First-principles data

cubic KRbAgRhF6 (F-43m) | WC (remark: doubtful) | direction-averaged hole mass mh (harmonic mean): 6.957 m_0
AuPt (Pmmn) | r2SCAN meta-GGA | mean atomic volume: 16 Å³/atom
tetragonal MgGa2PbN4 (I-42m) | PET-OMAD-S (machine-learned potential) (remark: without LO-TO splitting) | highest Γ-point phonon frequency: 592 1/cm
rhombohedral CuAlO2 (R-3m) | CAM-B3LYP | median of the energy distribution of optical transitions: 15.46 eV
rhombohedral Ba2Pt2Zn (R-3m), keeping the Ba2Rh2Zn lattice | r2SCAN meta-GGA (remark: without LO-TO splitting) | highest Γ-point phonon frequency: 166 1/cm
Al2SnSe (I-42d) | DFT (PBEsol) | mean atomic volume: 27 Å³/atom
r-BS | N12-SX | calculated direct gap Eg,dir: 4.285 eV
cubic Ti2WCu (Fm-3m) | DFT (PBEsol) | density of states within about 0.2 eV of the Fermi energy: 0.770 states/eV per atom | ⟨vF⟩: 3.592 10⁵ m/s | VRH shear modulus G: 69.54 GPa | E_VRH: 184.4 GPa | C11: 244.0 GPa | C12: 142.8 GPa
orthorhombic ordered Cd0.2Hg0.6Zn0.2Se (Imm2), under 8 GPa | r2SCAN meta-GGA (remark: without LO-TO splitting) | highest Γ-point phonon frequency: 246 1/cm
SnSi5 (I-4m2), +3.6% uniaxial strain along [110] | r2SCAN meta-GGA | mean ε_trans: -0.932 %
orthorhombic BaZnO2 (Cmcm), under 8 GPa | DFT (PBEsol) (remark: doubtful: differences from other cells or methods may come from unequal k-meshes, smearings or other settings; without LO-TO splitting) | highest Γ-point phonon frequency: 697 1/cm
monoclinic La3Tl3S3TeSe2 (Cm) | PET-OMat-S (machine-learned potential) | polycrystalline shear wave velocity: 1.653 km s⁻¹ | θD from the mean sound velocity: 171.9 K
rhombohedral In5Ga2Sb3As4 (R3m) | r2SCAN+D3(BJ) | mean atomic volume: 29 Å³/atom
BaAl2Te4 (I422) | HSE06 hybrid DFT | calculated band gap: 2.3 eV
BaCd2N2 (P-3m1) | HISS+SOC | calculated direct gap Eg,dir: 1.277 eV
tetragonal BiSbNb2O8 (I-4) | PBE0 (remark: doubtful: it includes the strain energy of another functional's geometry) | mixing energy relative to BiNbO4 and SbNbO4 in the I41/a structure: 2.105 meV per atom
rhombohedral ordered InSe0.75S0.25 (R3m) | r2SCAN meta-GGA (remark: doubtful) | average high-frequency dielectric constant: 6.937 | isotropically averaged refractive index n(λ → ∞): 2.634
monoclinic Ga3AlN3Sb (Cm), +2.4% biaxial strain in (001), no Poisson relaxation | DFT (PBEsol) | lowest optical-branch frequency at the BZ center (negative for an imaginary mode): 104.7 1/cm
trigonal CaLaZnCu (P3m1) | HSE06 hybrid DFT | lowest optical-branch frequency at the BZ center (negative for an imaginary mode): 49.42 1/cm
monoclinic SrNb2O6 (C2/m) | PET-MAD-S 1.6 (machine-learned potential) | VRH shear modulus G: 46.22 GPa | E_VRH: 119.0 GPa | isotropic Poisson ratio (VRH): 0.287 | aggregate compressional wave velocity VP: 5.772 km s⁻¹ | polycrystalline shear wave velocity: 3.155 km s⁻¹ | θD from the mean sound velocity: 427.8 K
rhombohedral AlSiP (R3m), under biaxial strain of +0.75% in the (11-20) plane | DFT (PBEsol) | mean atomic volume: 21 Å³/atom
tetragonal Cu2ZnBr4 (P-42m), under 1.5 GPa | HSE06 hybrid DFT | mean atomic volume: 25 Å³/atom
Y2C3N6 (C2/m), -3% biaxial strain in the (001) plane | PET-OMAD-S (machine-learned potential) | total energy per atom referenced to zero strain: 11.71 meV per atom | mean biaxial stress (tension positive): -5.254 GPa
tetragonal Fe3CoMn2 (P4/mmm) | DFT (PBEsol) (remark: doubtful) | ρ: 9.001 g/cm3 | mean nearest-neighbour distance: 2.437 Å | cell parameter a: 2.438 Å | lattice constant c: 10.44 Å | mean distance d_avg of the 12 nearest atoms from the Mn site: 2.445 Å
tetragonal LaEr2In (P4/mmm) | MACE-MPA-0 (machine-learned potential) | mean atomic volume: 30 Å³/atom
monoclinic InBiSb2O6 (Pc) | PBEsol+D3(BJ) (remark: doubtful: it includes the strain energy of another functional's geometry) | mixing energy relative to BiSbO3 and InSbO3 in the Pna21 structure: 24.19 meV per atom
tetragonal Sr2NbO4 (I4/mmm), under 5 GPa | r2SCAN meta-GGA | density of states within about 0.2 eV of the Fermi energy: 0.396 states/eV per atom
orthorhombic LaAuOS (Cmme) | r2SCAN meta-GGA | cell parameter a: 5.856 Å | lattice constant b: 5.868 Å | lattice constant c: 9.074 Å | ρ: 8.178 g/cm3 | mean nearest-neighbour distance: 2.381 Å
NbCu2 (I4/mmm) | BEEF-vdW | formation energy: 0.1 eV per atom
tetragonal MgCuIn (I4mm) | r2SCAN+rVV10 | density of states within about 0.2 eV of the Fermi energy: 0.260 states/eV per atom
Zr8AgAuIn2 (C2/m), +3% biaxial strain in the (001) plane | r2SCAN meta-GGA | density of states within about 0.4 eV of the Fermi energy: 0.956 states/eV per atom | mean biaxial stress (tension positive): 0.886 GPa
Cd2HgSSe2 (P3m1) | PBEsol+D3(BJ) (remark: without LO-TO splitting) | highest Γ-point phonon frequency: 275 1/cm